r2SCAN run on Ba2BiAlO6 (Fm-3m) finished: net spin moment = 0.0 μB/atom
r2SCAN+rVV10 run on LaPd3B (Pm-3m) finished: net spin moment = 0.0 μB/atom